optPBE-vdW gives ordered Zr1.5Ti1.5C2 (space group C2) (on the lattice of Zr3Mo3C4) a density of electronic states g(E) within roughly 0.2 eV on either side of the Fermi level of 0.654 states/eV per atom.